First-principles data

When the Y–Hf complex (Y_Al–Hf_Al) in 2H-aluminium nitride (charge 0, spin 1/2, about C1 symmetry, nucleus: Al with 4 N at 1.85 to 1.92 Å, 3.07 Å from the atom with the most spin) is calculated with HSE06 (remark: the isotropic part lacks core polarization), the isotropic ²⁷Al HFCC is 3.94 MHz and the b(²⁷Al) = (A_∥ − A_iso)/2 is 5.54 MHz.
We ran r²SCAN on HSE06 geometries on interstitial Ir (Ir_i) in alpha-aluminum(III) oxide (charge 0, spin 1/2, about C1 symmetry, nucleus: Al with 6 O at 1.85 to 1.97 Å, 4.11 Å from the atom with the most spin) (remark: this charge is never the stable one; the isotropic part lacks core polarization) and found that its isotropic ²⁷Al HFCC is 19.2 MHz and its b(²⁷Al) = (A_∥ − A_iso)/2 is 1.51 MHz.